First-principles data

An O atom occupying an As lattice site adjacent to a Si atom occupying a Ga lattice site (O<sub>As</sub>–Si<sub>Ga</sub>) in ZB GaAs (charge +1, spin 1/2, about C1 symmetry, nucleus: As with 4 Ga at 2.44 to 2.46 Å, 2.46 Å from the atom with the most spin) was studied in HSE06 (remark: this charge is never the stable one; the isotropic part lacks core polarization; in a test radical the isotropic part was over 25% off the all-electron value), where its principal HFCC A(⁷⁵As), smallest in magnitude equals 64.8 MHz, its ⁷⁵As principal hyperfine coupling constant of intermediate magnitude equals 69.4 MHz and its ⁷⁵As A-tensor principal value A<sub>3</sub> (ordered by increasing magnitude) equals 116 MHz.